{"compound": "Lu₃AlO₆ (lutetium aluminum oxide)", "space_group": "Cmc2₁, orthorhombic", "method": "DFT (r2SCAN)", "α_e": 1.78, "electron polaron stabilization energy [meV]": 121, "electron polaron effective mass [m0]": 0.58, "hole–LO-phonon Fröhlich coupling α_h": 5.08, "binding energy E_pol of a hole polaron [meV]": 364, "average LO phonon energy [meV]": 66}
{"compound": "Mg₂Sn₃O₈ (magnesium tin oxide)", "space_group": "C2/m, monoclinic", "method": "DFT (r2SCAN)", "α_e": 1.41, "electron polaron stabilization energy [meV]": 105, "electron polaron effective mass [m0]": 0.42, "hole–LO-phonon Fröhlich coupling α_h": 4.75, "binding energy E_pol of a hole polaron [meV]": 379, "average LO phonon energy [meV]": 73}
{"compound": "MgGaAlSe₄ (magnesium gallium aluminum selenide)", "space_group": "I-4, tetragonal", "method": "r²SCAN+rVV10 and r²SCAN", "α_e": 0.579, "electron polaron stabilization energy [meV]": 21, "electron polaron effective mass [m0]": 0.27, "hole–LO-phonon Fröhlich coupling α_h": 1.23, "binding energy E_pol of a hole polaron [meV]": 46, "average LO phonon energy [meV]": 37}
{"compound": "Ca7GeN6", "space_group": "Pbcn", "method": "DFT (r2SCAN)", "α_e": 1.23, "electron polaron stabilization energy [meV]": 70, "electron polaron effective mass [m0]": 0.46, "average LO phonon energy [meV]": 56}
{"compound": "LaBiO₂S", "space_group": "P3m1, trigonal", "method": "DFT (r2SCAN)", "α_e": 1.70, "electron polaron stabilization energy [meV]": 81, "electron polaron effective mass [m0]": 0.86, "average LO phonon energy [meV]": 47}
{"compound": "Ba₄Ag₄Si₂Te₉", "space_group": "Pbam, orthorhombic", "method": "r²SCAN+rVV10 and r²SCAN", "α_e": 0.835, "electron polaron stabilization energy [meV]": 12, "electron polaron effective mass [m0]": 0.40, "hole–LO-phonon Fröhlich coupling α_h": 0.767, "binding energy E_pol of a hole polaron [meV]": 11, "polaron effective mass m_p* (holes) [m0]": 0.35}
{"compound": "Sr₃Ca₅Te₈ (strontium calcium telluride)", "space_group": "R-3m, rhombohedral", "method": "r²SCAN+rVV10 and r²SCAN", "α_e": 1.22, "electron polaron stabilization energy [meV]": 31, "electron polaron effective mass [m0]": 0.46, "hole–LO-phonon Fröhlich coupling α_h": 1.37, "binding energy E_pol of a hole polaron [meV]": 35, "polaron effective mass m_p* (holes) [m0]": 0.71}
{"compound": "SrMo₂O₅(SeO₃)₂", "space_group": "P-1, triclinic", "method": "r²SCAN+rVV10 and r²SCAN", "α_e": 6.80, "hole–LO-phonon Fröhlich coupling α_h": 4.16, "binding energy E_pol of a hole polaron [meV]": 272, "polaron effective mass m_p* (holes) [m0]": 8.0, "average LO phonon energy [meV]": 61}
{"compound": "NaCaSiO₃(OH)", "space_group": "P2₁, monoclinic", "method": "DFT (r2SCAN)", "α_e": 2.89, "electron polaron stabilization energy [meV]": 184, "electron polaron effective mass [m0]": 0.86, "hole–LO-phonon Fröhlich coupling α_h": 11.3, "average LO phonon energy [meV]": 61}
{"compound": "Mg₂InSbN₄", "space_group": "Pmn2₁, orthorhombic", "method": "DFT (r2SCAN)", "α_e": 0.433, "electron polaron stabilization energy [meV]": 34, "electron polaron effective mass [m0]": 0.19, "hole–LO-phonon Fröhlich coupling α_h": 1.41, "binding energy E_pol of a hole polaron [meV]": 113, "polaron effective mass m_p* (holes) [m0]": 2.3}
{"compound": "layered antiperovskite Li₇O₂Br₃", "space_group": "I4/mmm, tetragonal", "method": "DFT (r2SCAN)", "α_e": 2.59, "electron polaron stabilization energy [meV]": 136, "electron polaron effective mass [m0]": 0.79, "average LO phonon energy [meV]": 51}
{"compound": "SrCu2GeSe4", "space_group": "Ama2", "method": "DFT (r2SCAN)", "α_e": 0.795, "electron polaron stabilization energy [meV]": 16, "electron polaron effective mass [m0]": 0.62, "hole–LO-phonon Fröhlich coupling α_h": 1.27, "binding energy E_pol of a hole polaron [meV]": 26, "polaron effective mass m_p* (holes) [m0]": 1.4}
{"compound": "ε-indium monoselenide", "method": "r²SCAN+rVV10 and r²SCAN", "α_e": 0.276, "electron polaron stabilization energy [meV]": 7.0, "electron polaron effective mass [m0]": 0.12, "hole–LO-phonon Fröhlich coupling α_h": 0.574, "binding energy E_pol of a hole polaron [meV]": 15, "average LO phonon energy [meV]": 25}
{"compound": "Ca₃MgTe₄ (calcium magnesium telluride)", "space_group": "P4/mmm, tetragonal", "method": "r²SCAN+rVV10 and r²SCAN", "α_e": 2.72, "electron polaron stabilization energy [meV]": 49, "electron polaron effective mass [m0]": 0.81, "hole–LO-phonon Fröhlich coupling α_h": 2.73, "binding energy E_pol of a hole polaron [meV]": 49, "polaron effective mass m_p* (holes) [m0]": 0.91}
{"compound": "YBiO4", "space_group": "P2/c", "method": "DFT (r2SCAN)", "α_e": 1.49, "electron polaron stabilization energy [meV]": 77, "electron polaron effective mass [m0]": 0.53, "hole–LO-phonon Fröhlich coupling α_h": 4.04, "binding energy E_pol of a hole polaron [meV]": 219, "polaron effective mass m_p* (holes) [m0]": 9.2}
{"compound": "NaNbSe₂ (sodium niobium selenide)", "space_group": "P6₃/mmc, hexagonal", "method": "DFT (r2SCAN)", "α_e": 0.226, "electron polaron stabilization energy [meV]": 5.5, "electron polaron effective mass [m0]": 0.61, "hole–LO-phonon Fröhlich coupling α_h": 0.253, "binding energy E_pol of a hole polaron [meV]": 6.2, "polaron effective mass m_p* (holes) [m0]": 0.75}
{"compound": "Y₂SeF₄", "space_group": "R-3m, rhombohedral", "method": "DFT (r2SCAN)", "α_e": 2.32, "electron polaron stabilization energy [meV]": 107, "electron polaron effective mass [m0]": 0.82, "hole–LO-phonon Fröhlich coupling α_h": 3.81, "binding energy E_pol of a hole polaron [meV]": 183, "average LO phonon energy [meV]": 45}
{"compound": "germanium(IV) sulfate", "space_group": "C2/c, monoclinic", "method": "r²SCAN+rVV10 and r²SCAN", "α_e": 2.21, "electron polaron stabilization energy [meV]": 173, "electron polaron effective mass [m0]": 1.6, "average LO phonon energy [meV]": 76}
{"compound": "strontium zinc oxysulfide", "space_group": "Cmc2₁, orthorhombic", "method": "DFT (r2SCAN)", "α_e": 1.29, "electron polaron stabilization energy [meV]": 59, "electron polaron effective mass [m0]": 0.37, "hole–LO-phonon Fröhlich coupling α_h": 2.65, "binding energy E_pol of a hole polaron [meV]": 124, "polaron effective mass m_p* (holes) [m0]": 2.4}
{"compound": "BaAu₂O₄ (barium gold oxide)", "space_group": "I4₁/a, tetragonal", "method": "DFT (r2SCAN)", "α_e": 2.63, "electron polaron stabilization energy [meV]": 87, "electron polaron effective mass [m0]": 4.2, "average LO phonon energy [meV]": 32}
{"compound": "YScO2Te", "space_group": "P21/m", "method": "DFT (r2SCAN)", "α_e": 1.71, "electron polaron stabilization energy [meV]": 76, "electron polaron effective mass [m0]": 1.0, "hole–LO-phonon Fröhlich coupling α_h": 1.72, "binding energy E_pol of a hole polaron [meV]": 78, "polaron effective mass m_p* (holes) [m0]": 0.93}
{"compound": "half-Heusler TiPtGe", "space_group": "F-43m, cubic", "method": "DFT (r2SCAN)", "α_e": 0.209, "electron polaron stabilization energy [meV]": 6.7, "electron polaron effective mass [m0]": 0.61, "hole–LO-phonon Fröhlich coupling α_h": 0.296, "binding energy E_pol of a hole polaron [meV]": 9.5, "polaron effective mass m_p* (holes) [m0]": 1.2}
{"compound": "delafossite AgRhO₂", "space_group": "R-3m, rhombohedral", "method": "DFT (r2SCAN)", "α_e": 0.155, "electron polaron stabilization energy [meV]": 10, "electron polaron effective mass [m0]": 0.49, "average LO phonon energy [meV]": 66}
{"compound": "Ba2Ca(BO3)2", "space_group": "C2/m", "method": "DFT (r2SCAN)", "α_e": 3.57, "electron polaron stabilization energy [meV]": 188, "electron polaron effective mass [m0]": 2.0, "hole–LO-phonon Fröhlich coupling α_h": 7.79, "average LO phonon energy [meV]": 50}